Calculated properties

1. Cu (Fm-3m), Al-H pair (Al on Cu's site and interstitial H), 108-site supercell, 4.00 Å apart, sharing 1 host neighbour, H beside 6 Cu: PBEsol on rescaled r2SCAN geometries (remark: not checked against measurements) binding energy Eb (positive values indicate an attractive interaction) 0.000 eV
2. one Zn atom on free-standing monolayer 1H-MoSe2 with one Mo vacancy: HSE06+rVV10 on r2SCAN+rVV10 geometries (remark: the same calculation in r2SCAN+rVV10 missed its lab check) E_bind at the most favourable binding site, free-atom reference, positive when bound 3.50 eV, saddle-point energy for permeation relative to the free atom -3.50 eV, ΔE at the most stable site, relative to an adatom on the defect-free sheet -3.27 eV, energy relative to an adatom on the pristine sheet at the transition state for passing through -3.27 eV
3. single Ir adatom on suspended graphene with one C vacancy, biaxially stretched by 2%: HSE06+rVV10 on r2SCAN+rVV10 geometries (remark: the same calculation in r2SCAN+rVV10 missed its lab check) E_bind at the most favourable binding site, free-atom reference, positive when bound 9.98 eV, ΔE at the most stable site, relative to an adatom on the defect-free sheet -8.63 eV
4. Sb single atom on freestanding 1H-MoS2 (monolayer) with a 21.8° tilt grain boundary of 5-7 dislocation cores and S-S bonds: r2SCAN+rVV10 (remark: this method missed its lab check) E_bind at the most favourable binding site, free-atom reference, positive when bound 0.85 eV, saddle-point energy for permeation relative to the free atom 0.57 eV, ΔE at the most stable site vs. bulk Sb 1.94 eV, E_f of the penetration transition state (μ_Sb = bulk Sb) 3.37 eV, ΔE at the most stable site, relative to an adatom on the defect-free sheet -0.57 eV, energy relative to an adatom on the pristine sheet at the transition state for passing through 0.85 eV
5. one W atom on a free-standing pristine PtS2 monolayer with the octahedral 1T structure: rev-vdW-DF2 on r2SCAN+rVV10 geometries (remark: the same calculation in r2SCAN+rVV10 missed its lab check; may not be converged) E_bind at the most favourable binding site, free-atom reference, positive when bound 6.46 eV, saddle-point energy for permeation relative to the free atom -4.69 eV
6. iridium (No. 225), defect pair of aluminum and off-center oxygen, each replacing one iridium atom,, supercell, N_sites = 108: PBEsol on rescaled r2SCAN geometries (remark: the same calculation in r2SCAN missed its lab check on indium's pairs in Cu and Ag; may include binding to the vacancy beside O) E_bind for the most energetically favourable geometry found (positive if bound) 0.860 eV
7. one Si atom on free-standing monolayer h-BN with a single N vacancy, the relaxed defect's two sides differ, and one is called the upper: HSE06-D3(BJ) on r2SCAN+rVV10 geometries (remark: barely checked against measurements) atomic binding energy at the strongest binding site (free-atom reference, exothermic positive) 5.10 eV, energy relative to an adatom on the pristine sheet (at its deepest site) -4.32 eV
8. one Na atom on a free-standing trigonal-prismatic (1H) WS2 monolayer with two adjacent S top-bottom pairs missing: HSE06+rVV10 on r2SCAN+rVV10 geometries (remark: the same calculation in r2SCAN+rVV10 missed its lab check) E_bind at the most favourable binding site, free-atom reference, positive when bound 2.61 eV, saddle-point energy for permeation relative to the free atom 2.10 eV, ΔE at the most stable site, relative to an adatom on the defect-free sheet -1.65 eV, energy relative to an adatom on the pristine sheet at the transition state for passing through 3.06 eV
9. lone hafnium adatom on suspended monolayer graphene with a carbon monovacancy: RPBE on r2SCAN+rVV10 geometries (remark: the same calculation in r2SCAN+rVV10 missed its lab check) E_bind at the most favourable binding site, free-atom reference, positive when bound 7.91 eV, saddle-point energy for permeation relative to the free atom -2.97 eV, ΔE at the most stable site, relative to an adatom on the defect-free sheet -7.03 eV, energy relative to an adatom on the pristine sheet at the transition state for passing through -2.08 eV
10. isolated Cr atom on unsupported graphene with a divacancy whose rim has 4 C sites occupied by N: rev-vdW-DF2 on r2SCAN+rVV10 geometries (remark: the same calculation in r2SCAN+rVV10 missed its lab check) E_bind at the most favourable binding site, free-atom reference, positive when bound 6.90 eV, ΔE at the most stable site, relative to an adatom on the defect-free sheet -6.49 eV
11. lone rhenium adatom on suspended monolayer graphene with a subnanometre pore of one missing C6 ring, its 6 rim atoms replaced by oxygen: RPBE on r2SCAN+rVV10 geometries (remark: the same calculation in r2SCAN+rVV10 missed its lab check; a second code binds it more weakly; a lower state that displaces an atom of the sheet isn't counted) E_bind at the most favourable binding site, free-atom reference, positive when bound 1.30 eV
12. isolated Bi atom on substrate-free 1T-TiS2 single layer with a cross-layer S vacancy pair on nearest-neighbour top and bottom sites: HSE06+rVV10 on r2SCAN+rVV10 geometries (remark: the same calculation in r2SCAN+rVV10 missed its lab check; the empty opening is metastable) E_bind at the most favourable binding site, free-atom reference, positive when bound 2.15 eV, saddle-point energy for permeation relative to the free atom -0.97 eV, ΔE at the most stable site, relative to an adatom on the defect-free sheet -1.10 eV, energy relative to an adatom on the pristine sheet at the transition state for passing through 0.08 eV